Relaxed structures from a DFT study of Mo(PF3) adsorbed on Mo/N-terminated β-Mo2N(001)

They can include metastable forms and reference structures, such as a clean host or a free molecule. Learned potentials proposed many of the starting structures, and made any amorphous part.

A slab (F3Mo73N36P), relaxed in rev-vdW-DF2 with the first 72 atoms held:
113
Lattice="12.0037 0 0 -3.0009 9.0027 0 0 0 27.5" pbc="T T F"
Mo 1.511 1.5 6
Mo 7.512 1.5 6
Mo -1.49 4.501 6
Mo 4.511 4.501 6
Mo 1.51 7.502 6
Mo 7.512 7.502 6
N 0.01 0 6.094
N 6.012 0 6.094
N 3.011 3.001 6.094
N 9.013 3.001 6.094
N 0.01 6.002 6.094
N 6.012 6.002 6.094
Mo 4.511 1.5 6.189
Mo 10.513 1.5 6.189
Mo 1.511 4.501 6.189
Mo 7.512 4.501 6.189
Mo -1.49 7.502 6.189
Mo 4.511 7.502 6.189
Mo 3.011 0 7.997
Mo 9.013 0 7.997
Mo 0.01 3.001 7.997
Mo 6.012 3.001 7.997
Mo 3.011 6.002 7.997
Mo 9.013 6.002 7.997
N 1.511 1.5 8.091
N 7.512 1.5 8.091
N -1.49 4.501 8.091
N 4.511 4.501 8.091
N 1.51 7.502 8.091
N 7.512 7.502 8.091
Mo 0.01 0 8.185
Mo 6.012 0 8.185
Mo 3.011 3.001 8.185
Mo 9.013 3.001 8.185
Mo 0.01 6.002 8.185
Mo 6.012 6.002 8.185
Mo 4.511 1.5 9.993
Mo 10.513 1.5 9.993
Mo 1.511 4.501 9.993
Mo 7.512 4.501 9.993
Mo -1.49 7.502 9.993
Mo 4.511 7.502 9.993
N 3.011 0 10.088
N 9.013 0 10.088
N 0.01 3.001 10.088
N 6.012 3.001 10.088
N 3.011 6.002 10.088
N 9.013 6.002 10.088
Mo 1.511 1.5 10.182
Mo 7.512 1.5 10.182
Mo -1.49 4.501 10.182
Mo 4.511 4.501 10.182
Mo 1.51 7.502 10.182
Mo 7.512 7.502 10.182
Mo 0.01 0 11.99
Mo 6.012 0 11.99
Mo 3.011 3.001 11.99
Mo 9.013 3.001 11.99
Mo 0.01 6.002 11.99
Mo 6.012 6.002 11.99
N 4.511 1.5 12.084
N 10.513 1.5 12.084
N 1.511 4.501 12.084
N 7.512 4.501 12.084
N -1.49 7.502 12.084
N 4.511 7.502 12.084
Mo 3.011 0 12.178
Mo 9.013 0 12.178
Mo 0.01 3.001 12.178
Mo 6.012 3.001 12.178
Mo 3.011 6.002 12.178
Mo 9.013 6.002 12.178
N 9.014 2.988 14.044
N 0.004 5.993 14.046
N 5.997 5.998 14.05
N -2.978 8.969 14.048
N 5.989 0.01 14.052
Mo 7.516 1.517 14.133
N 2.997 2.999 14.053
Mo -1.466 4.456 14.066
Mo 4.506 4.512 14.131
Mo 7.462 7.523 14.098
Mo 1.529 1.479 14.157
Mo 4.468 1.467 14.246
Mo 10.528 1.471 14.239
Mo 7.447 4.436 14.227
Mo 1.483 7.501 14.173
Mo 4.505 7.529 14.247
Mo -1.413 7.559 14.235
Mo 1.506 4.508 14.268
Mo 0.023 0.011 16.039
Mo 3.025 0.011 15.987
Mo 8.997 0.018 15.981
Mo 0.024 2.965 15.964
Mo 2.989 3.003 16.049
Mo 3.018 6.01 15.988
Mo 3.027 8.984 16.043
Mo 8.935 3.03 16.096
Mo 6.051 3.068 16.117
Mo 0.025 6.038 16.072
Mo 6.078 5.955 16.099
N -1.399 4.416 16.155
Mo 9.059 6.029 16.239
N 7.461 7.589 16.213
N 1.54 1.473 16.346
N 7.486 1.455 16.29
N 4.441 4.52 16.269
N 1.519 7.525 16.344
Mo 7.539 4.513 17.638
P -2.112 6.478 18.273
F -0.472 6.168 18.468
F -2.059 7.89 19.035
F 9.511 5.643 19.618
